Calculated properties

SrCa3Rh (space group P-1) was studied in MACE-MPA-0 (machine-learned potential), where its bulk modulus equals 22 GPa.
Within EAM (force field), PtCuAl (space group F-43m) is found to have a bulk modulus of 138 GPa.
MgLa2Y (space group P4mm) was studied in PBEsol, where its bulk modulus equals 33 GPa.
MgZrTiO5 (space group Cmc21) was studied in SevenNet-0 (machine-learned potential), where its bulk modulus equals 139 GPa.
Within r2SCAN, BeCd3Te3Se (space group R3m) is found to have a bulk modulus of 47 GPa.
CaLa2Pt2PdSn3 (space group Amm2) was studied in PBEsol, where its bulk modulus equals 96 GPa.
Within HSE06, Ca3PdAl3Ge2 (space group P-62m) is found to have a bulk modulus of 70 GPa.
Within PBEsol, PtCu3 (space group Fmmm) is found to have a bulk modulus of 198 GPa.
Hf3Co6B3SiGe2 (space group Fmm2) was studied in PET-OMat-S (machine-learned potential), where its bulk modulus equals 200 GPa.
Within PBEsol, ordered K0.25Na0.75H (space group Pm-3m) is found to have a bulk modulus of 21 GPa.
HfTaNb6 (space group Amm2) was studied in HSE06, where its bulk modulus equals 167 GPa.
ordered TaW0.8Mo0.2 (space group P4/mmm) was studied in EAM (force field), where its bulk modulus equals 237 GPa.
Al6N4AsP (space group Cm) was studied in PBEsol, where its bulk modulus equals 148 GPa.
HfMoO4 (space group I41/amd) was studied in PET-OMat-S (machine-learned potential), where its bulk modulus equals 258 GPa.
Hf4Mn3Ir (space group Pmmm) was studied in SevenNet-0 (machine-learned potential), where its bulk modulus equals 173 GPa.
Within rigid-ion Morse (force field), Ba2SrCaO4 (space group P4/mmm) is found to have a bulk modulus of 67 GPa.
Within MACE-MPA-0 (machine-learned potential), Sn2SiGeO8 (space group C2) is found to have a bulk modulus of 17 GPa.
Within rev-vdW-DF2, HfS3 (space group P21/m) is found to have a bulk modulus of 44 GPa.
Within MACE-MPA-0 (machine-learned potential), RhNi2Zn3 (space group P4/mmm) is found to have a bulk modulus of 145 GPa.
PbSnSSe (space group Cm) was studied in PBEsol, where its bulk modulus equals 35 GPa.
Within r2SCAN, MnPdTe4 (space group C2/m) (remark: doubtful) is found to have a bulk modulus of 35 GPa.
Ca2Au2AsSb (space group P3m1) was studied in PBEsol, where its bulk modulus equals 57 GPa.
Li2CaBr4 (space group C2/m) was studied in PET-OMat-S (machine-learned potential), where its bulk modulus equals 16 GPa.
FeCu2Pt2Pd4 (space group Imm2) was studied in EAM (force field), where its bulk modulus equals 194 GPa.
MgCd4ZnTe6 (space group P3m1) was studied in MACE-MPA-0 (machine-learned potential), where its bulk modulus equals 35 GPa.
Ni12AgSn3 (space group P4/mmm) was studied in MACE-MPA-0 (machine-learned potential), where its bulk modulus equals 167 GPa.
CaVCrB6 (space group Imm2) was studied in MACE-MPA-0 (machine-learned potential), where its bulk modulus equals 215 GPa.
NbVAu10 (space group C2/m) was studied in r2SCAN (remark: not the ground state), where its bulk modulus equals 148 GPa.
Within PBEsol, CdZn3S2Te2 (space group P3m1) is found to have a bulk modulus of 57 GPa.
Within PET-MAD-S 1.6 (machine-learned potential), ZrTa5Ru8Ga2 (space group P2/m) is found to have a bulk modulus of 183 GPa.
Within PET-OMAD-S (machine-learned potential), Cd2Al8Sb2AsP5Se2 (space group Pm) is found to have a bulk modulus of 66 GPa.
Zr6ZnSb2 (space group P-62m) was studied in MACE-MPA-0 (machine-learned potential), where its bulk modulus equals 101 GPa.